First-principles data

Within rev-vdW-DF2, the elementary step Ta(CH<sub>3</sub>)(NH<sub>2</sub>)Cl<sub>2</sub>* → Ta(CH<sub>3</sub>)(NH)Cl<sub>2</sub>* + H* on the N-terminated (10-11) surface of ε-phase TaN (remark: this method missed its lab check) is found to have an E<sub>a</sub> from the adsorbed reactant of 0.97 eV.
Within r²SCAN+rVV10//rev-vdW-DF2, the reaction Ru(EtCp)(dmpd)* → Ru(CH3C(CH)CHC(CH2)CH3)(EtCp)* + H* on Ru(0001) precovered with 5.0 O per nm² (1.59 nm² cell, dmpd: 2,4-dimethylpentadienyl) (remark: the same calculation in rev-vdW-DF2 missed its lab check on clean surfaces' barriers) is found to have an E<sub>a</sub> from the adsorbed reactant of 0.49 eV and a coverage-induced shift of the transition-state energy from its clean-surface value, both relative to the gas phase of 0.18 eV.
the reaction MoOCl3* → MoCl3* + O* on Si-terminated Mo3Si(110) was studied in RPBE//rev-vdW-DF2 (remark: the barrier may be too low, as DFT didn't follow the whole path), where its E<sub>a</sub> from the adsorbed reactant equals 0.40 eV and its E<sub>a</sub>,app (from the gas-phase reactant) equals -0.79 eV.
Within RPBE//rev-vdW-DF2, HN(CH<sub>3</sub>)<sub>2</sub>* → N(CH<sub>3</sub>)<sub>2</sub>* + H* on the Si-terminated C54-TiSi<sub>2</sub>(111) surface is found to have an E<sub>a</sub> from the adsorbed reactant of 1.08 eV and an E<sub>a</sub>,app (from the gas-phase reactant) of 0.73 eV.
the reaction HI* → H* + I* on Sc/Si-terminated ScSi(010) (axes c < a < b) was studied in rev-vdW-DF2 (remark: this method missed its lab check; the saddle is mainly another motion than the bond's breaking), where its E<sub>a</sub> from the adsorbed reactant equals 0.11 eV and its E<sub>a</sub>,app (from the gas-phase reactant) equals -0.59 eV.
Within r²SCAN+rVV10//rev-vdW-DF2, the reaction Ir(EtCp)(chd)* → Ir(cyclo[C(CHCH3)CHCHCHCH])(chd)* + H* on Ir(211) precovered with 7.7 O per nm² (1.82 nm² cell, chd: 1,3-cyclohexadiene) (remark: the same calculation in rev-vdW-DF2 missed its lab check on clean surfaces' barriers; DFT didn't follow the whole path) is found to have an E<sub>a</sub> from the adsorbed reactant of 0.04 eV and an E<sub>a</sub>,app (from the gas-phase reactant) of -2.27 eV.
decomposition of surface-bound Mo(cyclo-CCHCHCHCH) to adsorbed Mo and adsorbed cyclo-CCHCHCHCH on molybdenum (110) was studied in r²SCAN+rVV10//rev-vdW-DF2 (remark: the same calculation in rev-vdW-DF2 missed its lab check; the saddle has no imaginary mode on a rigid slab), where its E<sub>a</sub> from the adsorbed reactant equals 0.12 eV.
Within RPBE//rev-vdW-DF2, the reaction Rh(C2H4)2(Cp)* → Rh(cyclo[CCHCHCHCH])(C2H4)2* + H* on Rh(211) precovered with 15.7 H per nm² (cell cross-section 1.78 nm^2) (remark: the reactant is unbound in this method, so this means little) is found to have an E<sub>a</sub> from the adsorbed reactant of 0.46 eV.
MoO(OH)* → MoO<sub>2</sub>* + H* on the Si-terminated (10-11) surface of hexagonal MoSi<sub>2</sub> was studied in RPBE//rev-vdW-DF2, where its E<sub>a</sub> from the adsorbed reactant equals 0.71 eV.
Within RPBE//rev-vdW-DF2, the reaction Ti(CH3CH(CH3)O)* → Ti* + CH3CH(CH3)O* on N/Ti-terminated TiN(100) is found to have an E<sub>a</sub> from the adsorbed reactant of 1.48 eV.
Within r²SCAN+rVV10//rev-vdW-DF2, the fragmentation of adsorbed AlH(CH<sub>3</sub>)<sub>2</sub> into AlH(CH<sub>3</sub>) and CH<sub>3</sub> adspecies on Al-terminated RuAl(100) (remark: the same calculation in rev-vdW-DF2 missed its lab check; the saddle has no imaginary mode on a rigid slab) is found to have an E<sub>a</sub> from the adsorbed reactant of 0.81 eV and an E<sub>a</sub>,app (from the gas-phase reactant) of -1.43 eV.
Within optB88-vdW//rev-vdW-DF2, Ir(CO)<sub>3</sub>(ads) → Ir(CO)<sub>2</sub>(ads) + CO(ads) on IrSi(011) with Si termination, axes b < a < c (remark: the same calculation in rev-vdW-DF2 missed its lab check) is found to have an E<sub>a</sub> from the adsorbed reactant of 0.45 eV.
Within r²SCAN+rVV10//rev-vdW-DF2, the reaction Al(CH3CH(CH2)CH3)* → Al* + CH3CH(CH2)CH3* on Al-terminated γ-TiAl(110) (remark: the same calculation in rev-vdW-DF2 missed its lab check; the slab's lower magnetic state isn't used) is found to have an E<sub>a</sub> from the adsorbed reactant of 1.40 eV.
cleavage of bromine from surface-bound AlH<sub>2</sub>Br, with AlH<sub>2</sub> and Br both staying adsorbed, on Al<sub>3</sub>Ti(110) terminated by aluminum was studied in RPBE//rev-vdW-DF2, where its E<sub>a</sub> from the adsorbed reactant equals 0.27 eV and its E<sub>a</sub>,app (from the gas-phase reactant) equals -1.18 eV.
the reaction NH2* → NH* + H* on Si-terminated MnP-type RhSi(011) (axes b < a < c) was studied in rev-vdW-DF2 (remark: this method missed its lab check), where its E<sub>a</sub> from the adsorbed reactant equals 1.81 eV.
the reaction SiH(CH3)2* → Si(CH3)2* + H* on Ni(111) was studied in r²SCAN+rVV10//rev-vdW-DF2 (remark: the same calculation in rev-vdW-DF2 missed its lab check), where its E<sub>a</sub> from the adsorbed reactant equals 0.03 eV.
PtO* dissociation to Pt* and O* on the Pt(111) surface was studied in r²SCAN+rVV10//rev-vdW-DF2 (remark: the same calculation in rev-vdW-DF2 missed its lab check; the barrier may be far too high, as the path may not begin at the reactant's lowest pose), where its E<sub>a</sub> from the adsorbed reactant equals 0.64 eV.
Within RPBE//rev-vdW-DF2, the reaction cyclo[CH(SiI2)CHCHCHCH]* → cyclo[CH(SiI)CHCHCHCH]* + I* on Si-terminated NiSi2(111) is found to have an E<sub>a</sub> from the adsorbed reactant of 0.57 eV.
the reaction CH3CH2CH2C* → CH3CH2CHC* + H* on Al/Sc-terminated Al3Sc(111) was studied in RPBE//rev-vdW-DF2, where its E<sub>a</sub> from the adsorbed reactant equals 0.62 eV.
loss of one H from SiH<sub>3</sub>OC(CF<sub>3</sub>)(CHC(CF<sub>3</sub>)(O))* to form SiH<sub>2</sub>OC(CF<sub>3</sub>)(CHC(CF<sub>3</sub>)(O))* and H* on copper (111) was studied in optB88-vdW//rev-vdW-DF2 (remark: the same calculation in rev-vdW-DF2 missed its lab check; it probably has a faster way to split), where its E<sub>a</sub> from the adsorbed reactant equals 0.33 eV and its E<sub>a</sub>,app (from the gas-phase reactant) equals -0.62 eV.
the reaction CH3CCH2* → CH3CCH* + H* on Co/Si-terminated CoSi(100) was studied in r²SCAN+rVV10//rev-vdW-DF2 (remark: the same calculation in rev-vdW-DF2 missed its lab check; the slab's lower magnetic state isn't used), where its E<sub>a</sub> from the adsorbed reactant equals 1.13 eV.
Within RPBE//rev-vdW-DF2, the elementary step Mo(NH<sub>3</sub>)F<sub>2</sub>* → Mo(NH<sub>2</sub>)F<sub>2</sub>* + H* on β-Mo<sub>2</sub>N(001) (Mo/N termination) is found to have an E<sub>a</sub> from the adsorbed reactant of 1.13 eV.
Within r²SCAN+rVV10//rev-vdW-DF2, the reaction dmap* → CH3N(CH3)CH2C(CH3)O* + H* on Al/Ni-terminated NiAl(110) (dmap: 1-dimethylamino-2-propoxide) (remark: the same calculation in rev-vdW-DF2 missed its lab check) is found to have an E<sub>a</sub> from the adsorbed reactant of 1.20 eV.
the reaction Si2H6* → SiH3SiH2* + H* on W(110) was studied in RPBE//rev-vdW-DF2 (remark: an adsorbate has partly split; it probably has a faster way to split; further bonds break past the saddle), where its E<sub>a</sub> from the adsorbed reactant equals 0.03 eV.